[r2SCAN ΔSCF on HSE06 geometries] amorphous Hf0.5Zr0.5O2 film on amorphous SiO2, O atom (bonded to 1 Zr at 2.05 Å and 2 Hf at 2.11 to 2.13 Å; 5.1 Å from the defect's centre; 2.8 Å into the amorphous Hf0.5Zr0.5O2 from the interface) at an O vacancy (charge 0; 5.6 Å into the amorphous Hf0.5Zr0.5O2 from the interface) in a stack (remark: atoms' shifts narrowly missed their lab check; one small model of the interface; includes a wider rearrangement of the stack): O 1s binding energy shift with respect to the same atom without the defect = 0.13 eV
[r2SCAN+rVV10] silicon-rich hydrogenated amorphous silicon nitride (SiN:H) with 13% H (modelled as Si52N56H16), one He atom, at one cell's bottleneck, in a ring of 6 Si and 4 N atoms, centred 1.85 Å from the nearest atom of the undisturbed glass, closest contact He to N 2.12 Å (remark: not checked against measurements; the glass is a bond-switching model): E_a for permeation (highest transition state on the easiest route through the glass vs. the free gas) = 1.19 eV, activation energy for diffusion, from the most stable site to the top of the easiest path through the glass = 1.21 eV, ZPE-corrected minus uncorrected permeation barrier = 0.07 eV
[DD-RSH-CAM] B-Nb2O5 (C2/c), B on Nb's site: (+3/+2) charge transition level above the VBM = 1.11 eV, (+3/+2) charge transition level below the CBM = 3.70 eV, (+2/-2) charge transition level above the VBM = 2.47 eV, (+2/-2) charge transition level below the CBM = 2.35 eV
[r2SCAN] beta-Ga2O3 (C2/m), C on O's site next to Ge on Ga's site, charge 0, at a 3-fold site of O and a 4-fold site of Ga, C1 symmetry: bond length r(C–Ge) in the defect centre = 1.830 Å, net integrated spin magnetization = 1 Bohr magnetons
[HSE06] monoclinic hafnium dioxide, complex formed by Hf-site Ta and Hf-site Al (Ta_Hf–Al_Hf), charge +1, spin 1/2, about C1 symmetry, nucleus: O with 3 Hf at 2.03 to 2.16 Å, 2.94 Å from the atom with the most spin (remark: a lower, rearranged state exists): ¹⁷O Fermi contact term = -3.51 MHz, electron–nuclear dipolar coupling constant T for ¹⁷O (A∥ = A_iso + 2T) = -3.99 MHz, ¹⁷O NQCC = -0.97 MHz, asymmetry parameter η = 0.58, local spin population from Voronoi analysis = 0.021 electrons, local s-channel spin population (PAW-sphere projection) = 0.001 electrons
[r2SCAN ΔSCF] monoclinic zirconium oxide, complex formed by Zr-site Nb and Zr-site Ge (Nb_Zr–Ge_Zr), charge -1, atom: Nb with 7 O at 1.92 to 2.30 Å, part of the defect (remark: such values missed their lab check, which had only other elements; less sure, as charge may have moved towards the hole): ΔE_B(Nb 3d) relative to Nb_Zr (q = +1) = -0.89 eV, final-state contribution to the Nb 3d core-level shift relative to Nb on the Zr site in charge state +1 = -0.35 eV
[HSE06] hexagonal La2O3 (P-3m1), Ge on La's site next to a vacancy of La, charge -1, spin 1/2, about C1 symmetry, nucleus: La with 7 O at 2.28 to 2.88 Å, 2.88 Å from the atom with the most spin (remark: this charge is never the stable one; the isotropic part lacks core polarization): ¹³⁹La Fermi contact hyperfine coupling = -12.8 MHz, ¹³⁹La dipolar hyperfine term A_dip (A∥ = A_iso + 2A_dip) = 0.70 MHz
[DD-r2SCAN] rutile GeO2 (P42/mnm), Cu on Ge's site, net spin 2 μB at charge -1 and 1 μB at charge -2 (remark: such values missed their lab check): emission FWHM at 0 K for electron capture in charge state -1 = 0.62 eV, PL FWHM (0 K, hole capture, initial charge -2) = 0.60 eV
[r2SCAN] amorphous InGaZnO4, 16 O atoms (those within 4 Å of the defect) at an O vacancy with one H 2.3 Å away (charge +1; as H on metal; the missing O was bonded to 1 In, 1 Ga and 2 Zn; the metals nearest to the vacant site are Ga at 2.0 Å, Zn at 2.2 Å, Zn at 2.4 Å, In at 3.0 Å and Ga at 3.1 Å) (remark: not checked against measurements; a learned potential made the glass; without the cell's charged background, about 0.2 eV higher per unit of positive charge): initial-state ⟨E_B(defect) − E_B(no defect)⟩ for the O 1s level of the same atoms = 0.12 eV
[PBEsol on HSE06 geometries] Al2O3/GaN(0001), O vacancy with added 2 H (charge 0; 0.7 Å into the amorphous Al2O3 from the interface at the Ga face (0001) of GaN; nearest its centre are H at 0.9 Å, H at 1.4 Å and Ga at 1.6 Å) in a stack (remark: atoms' shifts narrowly missed their lab check; one small model of the interface; the glass has partly ordered): initial-state N 1s BE with the defect minus that without it, for one atom 2.9 Å from the defect center = -0.03 eV, defect-induced O 1s core-level binding energy shift (initial-state approximation, single atom at 2.9 Å from the defect centre, lower-valued of 2 groups there) = -0.46 eV, defect-induced chemical shift of the oxygen 1s binding energy (initial state, one atom, higher-valued of 2 environments at 2.9 Å from the defect centre) = 0.08 eV, initial-state Ga 2p BE with the defect minus that without it, for one atom 3.0 Å from the defect center = -0.13 eV, initial-state Al 2p BE with the defect minus that without it, for one atom 3.2 Å from the defect center = -0.17 eV, initial-state N 1s BE with the defect minus that without it, for one atom 3.2 Å from the defect center = -0.11 eV
[r2SCAN] Si diffusion along the coincidence interface of Ru(0001) with Si-terminated 3C-SiC(111), 4:3 surface unit cells, twist angle 30°, in-plane strain in SiC of 1.4% and 1.4% (remark: this method missed its lab check; an idealized interface): [2-1-10] diffusion activation energy, migration plus any defect formation = 3.09 eV, [01-10] diffusion activation energy, migration plus any defect formation = 3.09 eV, minimum activation energy over directions, referenced to bulk diffusion = -1.23 eV, lowest grain-boundary diffusion activation energy relative to bulk, including the segregation energy = -1.76 eV
[HSE06 on r2SCAN geometries] Ga-Zn-O in the amorphous phase (Ga:Zn at. ratio 5:1), O atom (bonded to 2 Ga and 1 Zn; 2.53 Å from the defect) at an O vacancy holding two H (charge 0; as two H on metals; the missing O was bonded to 2 Ga and 1 Zn; nearest metals Ga at 1.7 Å, Ga at 1.9 Å, Zn at 2.0 Å, Ga at 3.0 Å and Ga at 3.2 Å) (remark: such values missed their lab check; a learned potential made the glass): ¹⁷O NMR quadrupolar coupling parameter C_Q = -2.26 MHz
[r2SCAN] amorphous InGaZnO_x (In/Ga/Zn molar ratio 1/3/2), O atom (bonded to 2 Ga and 1 Zn; 2.93 Å from the defect) at interstitial H (charge +1; as a hydroxyl; nearest metals Ga at 2.4 Å, In at 2.6 Å, Ga at 2.7 Å, Zn at 2.9 Å and Ga at 3.2 Å) (remark: not checked against measurements; a learned potential made the glass; without the cell's charged background, about 0.2 eV higher per unit of positive charge; with the core hole its sign may differ): initial-state chemical shift of the O 1s binding energy from its mean in the defect-free film = 0.14 eV, ΔE_B(O 1s, initial state) with respect to the same site in the defect-free cell = 0.06 eV
[r2SCAN ΔSCF] monoclinic HfO2(001) film with Ti3AlC(001) top and bottom electrodes, O atom (bonded to 3 Hf at 2.00 to 2.14 Å; 2.7 Å from the defect's centre; 4.3 Å into the monoclinic HfO2(001) from the electrode's outer plane) at Mg on Hf's site (2.9 Å into the monoclinic HfO2(001) from the electrode's outer plane) in a stack (remark: atoms' shifts narrowly missed their lab check; one small model of the interface; the stack's own moments are left out; the oxide's binding energies are probably too high): Fermi-level-referenced O 1s binding energy (calibrated with one measured line) = 531.35 eV
[PBEsol] perovskite polymorph of KTaO3, (111) film at 0% biaxial strain, space group Pm-3m (remark: not checked against measurements): strain energy E_strain relative to the zero-stress cell = 0.0 meV per formula unit, average in-plane stress σ_avg (> 0 for tension) = 0.0 GPa
[r2SCAN on HSE06 geometries] wurtzite GaN (P63mc), Fe on Ga's site next to P on N's site, charge -1, spin 2, about Cs symmetry, nucleus: N with 4 Ga at 1.95 to 1.98 Å, 2.79 Å from the atom with the most spin (remark: in a test radical the isotropic part was over 25% off the all-electron value): ¹⁴N isotropic hyperfine coupling constant = 4.32 MHz, nitrogen-14 anisotropic hyperfine parameter (A∥ − a)/2 = 0.41 MHz
[PBEsol ΔSCF on HSE06 geometries] SiO2/GaN system (polar GaN orientations), added F atom (bonded to 1 Ga at 1.76 Å; 0.9 Å into the amorphous SiO2 from the interface at the Ga face (0001) of GaN) at a Ga dangling bond (backed by three N) with added F (charge 0; at the interface at the Ga face (0001) of GaN) in a stack (remark: atoms' shifts narrowly missed their lab check; one small model of the interface): F 1s line position on the binding-energy scale (GaN VBM at zero, calibrated to one measured line) = 682.12 eV
[r2SCAN] interstitial Si atom in the vicinity of the SiO2/Si3N4 interface, 2.3 Å into amorphous Si3N4 from interface 1, bonded to 2 N at charge +2 and to 1 N + 3 Si at charge -2 (remark: one site in one model; shallow levels aren't counted; includes a wider rearrangement of the stack; its rebonding leaves an atom further out short of a bond; the defect moves or rebonds away from this site): equilibrium trap charge state with E_F at E_v of a-Si3N4 = 2 e, q(E_F = E_CBM), a-Si3N4 = -2 e
[r2SCAN ΔSCF] amorphous InGaZnO_x (In/Ga/Zn molar ratio 1/2/1), nearest metal to an H on metal at an O vacancy holding one H (charge +1) (remark: not checked against measurements; a learned potential made the glass; without the cell's charged background, about 0.2 eV higher per unit of positive charge; some sites include a lasting rearrangement of the glass): mean shift in Ga 2p core-electron binding energy (ΔCEBE) across 18 sites where the atom is gallium, measured from that element's average in the defect-free film = 0.07 eV, Ga 2p BE shift vs. the defect-free film's Ga mean (lowest of 18 Ga sites) = -0.33 eV, Ga 2p BE shift vs. the defect-free film's Ga mean (highest of 18 sites occupied by Ga) = 0.38 eV, mean Ga 2p binding-energy shift of the 15 sites coordinated by 3 O and 1 H, referenced to the mean for Ga in the defect-free film = 0.08 eV, mean Ga 2p binding-energy shift of the 3 sites coordinated by 4 O and 1 H, referenced to the mean for Ga in the defect-free film = 0.01 eV, mean shift in Zn 2p core-electron binding energy (ΔCEBE) across 4 sites where the atom is zinc, measured from that element's average in the defect-free film = 0.18 eV
[HSE06] tetragonal lead titanium oxide (P4mm), Ti-site Sr (Sr_Ti) (remark: a further charge may be stable): highest thermodynamically stable charge state = 0.00 e, lowest stable charge state = -2 e
[r2SCAN+rVV10] β-Si3N4 (0001) slab with 6.0 surface NH2 and 6.0 surface NH per square nanometer, etch step (*N)2Si(OH)2 + H2O(g) + NH3(g) → (*N)Si(OH)3 + *NH + NH3(g) (H2O breaking the Si-N back bond, with NH3 as the proton's relay; once the site has reacted with 1 H2O; the site also has a dative bond to *NH2), 1.50 nm² surface cell (remark: other bonds change too; the saddle covers only a later part of the step): lower limit of the imaginary vibrational frequency at the transition state = 1235 cm-1
[r2SCAN with HSE06 band edges + a polaron self-interaction correction] MgZn3Se4 (P-43m), Zn-site Au (Au_Zn), alloy with ordered site occupancies (remark: spin-orbit coupling matters here, and is left out; less sure for a partly filled d or f shell; may be too deep; the host's gap may be too narrow; this method missed its lab check): (0/-1) charge transition level above the VBM = 1.17 eV, (0/-1) charge transition level below the CBM = 1.46 eV
[TASK on r2SCAN geometries] BAs (F-43m) with Si on 3.12% of the As sites (1.1×10²¹ cm⁻³), periodic array of neutral dopants, at the undoped r2SCAN lattice, no spin-orbit coupling (remark: the same calculation in HSE06 missed its lab check): calculated dopant-induced band-gap change ΔE_g between host-derived band edges = -0.056 eV
[ωB97M-V/SMD//B3LYP-D4 with 12 explicit outer waters] WO2F2(OH)2³⁻ ion in water solution, octahedral, spin multiplicity 2: summed IAO partial charge of the outer waters = -0.87 e